Simulation summary

Crystal; Case; Theory; Remark; Core-level Ru 3d5/2 binding energy (from the Fermi level, calibrated to one measured line) [eV]; Core-level Ru 3d5/2 binding-energy shift (relative to the substrate's own line) [eV]; Initial-state part of the Ru 3d5/2 shift (relative to the substrate's own line) [eV]; Final-state (screening) part of the Ru 3d5/2 shift (relative to the substrate's own line) [eV]
Ru(0001) with a quarter monolayer of atomic oxygen adsorbed at hcp hollows in a (2×2) arrangement; "surface Ru atom (bonded to O and 9 Ru, and to C of the adsorbate; 1.0 Å below the adsorbate-free surface's top heavy atom; one of 2 alike) beside intact adsorbed RuCpEt(CO)2, coverage 0.99 per nm²"; r²SCAN ΔSCF on r²SCAN+rVV10 geometries; "its lab check passed, but had no case like this; at best metastable, as a reacted form is lower"; 280.14; 0.14; 0.18; -0.04